formula & functional & result \\
\hline
hexagonal La(0001) deposited on cubic ZrO$_2$(111) & r2SCAN+rVV10 & shortest distance across 2.75 Å; interface dipole -0.08 eV \\
LuMg(100) deposited on PbS(100) & r2SCAN+rVV10 & shortest distance across 2.47 Å \\